Computed values

We ran r2SCAN and r2SCAN+rVV10 on Hf2Sb2S7 in Imm2 and found that its refractive indices for light polarised (along a) is 2.858, its refractive indices for light polarised (along b) is 3.326 and its refractive indices for light polarised (along c) is 2.418.